Computed values

H-saturated Si0.5Ge0.5(100)-(2×1) with one H per dimerized surface atom, band of the Ge-H stretch of GeH bonded to Ge and two Si (one mode per cell) at the reacting site before the step Si-H* + HfCl4 → Si-HfCl3* + HCl, 1.2 nm² per periodic cell by DFT (PBEsol) (remark: not checked against measurements; one random arrangement of the alloy; rough, from few k-points) -> IR intensity per cell summed over both in-plane directions 41 km/mol
Si(001)(2×1)-H, band of the Ge-H stretch of GeH bonded to Ge and two Si (2 modes per cell) at the reacting site after the step H* + H* → H2(g) (with one atom from each of two neighbouring top atoms that aren't dimerised (GeH-H and GeH-H); each site atom also has an outer H), 2.4 nm² per periodic cell by DFT (PBEsol) (remark: not checked against measurements; the product may have lower forms; rough, from few k-points) -> IR intensity per cell summed over both in-plane directions 76 km/mol
β-Si3N4(0001) with 6.0 NH2 and 6.0 NH per nm², band of the C-O stretch of CO bonded to Mo (the lower in wavenumber of 2 such; 4 modes per cell) at the reacting site after the step Mo(CO)6 → Mo(CO)5* + CO, 1.5 nm² cell by DFT (PBEsol) (remark: not checked against measurements; the product may have lower forms) -> IR intensity per cell from the dynamic dipole normal to the surface 550 km/mol
a-SiO2 (4.1 OH/nm²), band of the symmetric Si-C stretch of CH3 bonded to Si (mixed with the motion of the slab's own bonds; one mode per cell) at the reacting site after the step O-H* + SiMe3(NMe2) → O-SiMe2(NMe2)* + CH4, 1.5 nm² per periodic cell by rev-vdW-DF2 (remark: not checked against measurements; one small patch, and a learned potential made the glass; the product may have lower forms; less sure, as it couples to atoms that were held) -> IR intensity per cell from the dynamic dipole normal to the surface 10 km/mol